compound & space group & case & functional & result \\
\hline
triclinic ZnNi9O10 & P-1 & - & Boltzmann equation in the hybrid HSE06 & phonon ⟨Γ/ω⟩ at 300 K (HSE06, BTE) 1.96 % \\
orthorhombic Cs2ZnSF2 & Pnma & temperature: 300 & Boltzmann equation in the hybrid HSE06 & phonon ⟨Γ/ω⟩ at 300 K (HSE06, BTE) 7.58 % \\
rhombohedral Co3CrO6 & R3 & temperature: 300 & Boltzmann equation in the hybrid HSE06 & phonon ⟨Γ/ω⟩ at 300 K (HSE06, BTE) 0.34 %; κC/(κP + κC) at 300 K (phonon BTE, HSE06) 0.20 % \\
tetragonal K2MnV2O7 & P-421m & temperature: 300 & Boltzmann equation in the hybrid HSE06 & phonon ⟨Γ/ω⟩ at 300 K (HSE06, BTE) 8.91 % \\